InAuGeSe4 in I-4, tetragonal (cell parameters taken from AgInGeSe4) was studied in r2SCAN50, where its calculated band gap equals 3.6 eV.
Within r2SCANh+SOC, β-GeS2 in P21/c is found to have a calculated band gap of 3.4 eV. In the lab, GeS2 (amorphous) shows an optical gap of 3.07 eV (298 K, Tauc gap).
ordered In0.25Al0.75P in Amm2, orthorhombic (under biaxial strain of -1% in the (100) plane) was studied in WC, where its calculated band gap equals 1.4 eV.
GaCuZn2Se4 in Fmm2, orthorhombic was studied in LDA, where its calculated band gap equals 0.6 eV.
GaCdZnLiSe4 in I-4, tetragonal (under biaxial strain of +1.5% in the (110) plane) was studied in r²SCAN, where its calculated band gap equals 1.9 eV.
Ti2O in P4_2/mnm, tetragonal was studied in HISS, where its calculated band gap equals 0.0 eV.
Within PBEsol, Ru11Si5 in Pm-3m, cubic (cell parameters taken from Fe11Si5) is found to have a calculated band gap of 0.0 eV.
Within mBEEF, Mo2S3 in P2_1/m, monoclinic (+1.5% uniaxial strain parallel to [010]) is found to have a calculated band gap of 0.0 eV.
SnPt5Sb in P4/mmm, tetragonal (3 GPa) was studied in rSCAN, where its calculated band gap equals 0.0 eV.
Within PBEsol+D3(BJ), La3MgN in Pmmm, orthorhombic (under biaxial strain of -3% in the (010) plane) is found to have a calculated band gap of 0.0 eV.
Ni6PdPt2Fe3 in Pmm2, orthorhombic was studied in N12, where its calculated band gap equals 0.0 eV.
AlMn3Cr2 in P4/mmm, tetragonal (5 GPa) was studied in PBEsol, where its calculated band gap equals 0.0 eV.
HfTeF2 in Pmmn, orthorhombic was studied in HSE06, where its calculated band gap equals 1.0 eV.
Within SOGGA, Ag3KF6 in Cmmm, orthorhombic is found to have a calculated band gap of 0.0 eV.
Within HSE06, double perovskite NbLaCa2O6 (-1% uniaxial strain parallel to [001]) is found to have a calculated band gap of 4.8 eV.
GaIn2Zr3 in P4/mmm, tetragonal (-1.5% uniaxial strain parallel to [100]) was studied in GAM, where its calculated band gap equals 0.0 eV.